Calculated properties

Compound, Space group, System, Functional, Remark, Net spin on the atom (in its Voronoi cell) [electrons]
Si (silicon), -, "C interstitial defect paired with a substitutional In dopant (C_i–In_Si), charge 0, spin 1/2, about Cs symmetry, nucleus: Si with 4 Si at 2.33 to 2.36 Å, 3.16 Å from the atom with the most spin, mean of 2 alike", DD-PBE0 on HSE06 geometries, sensitive to the k-mesh, 0.036
4H-SiC, P63mc, "interstitial B, 4H polytype, charge 0, spin 1/2, about Cs symmetry, nucleus: Si with 3 C at 1.86 to 1.89 Å and 1 B at 1.90 Å, 2.57 Å from the atom with the most spin", DD-PBE0 on HSE06 geometries, this charge is never the stable one, 0.068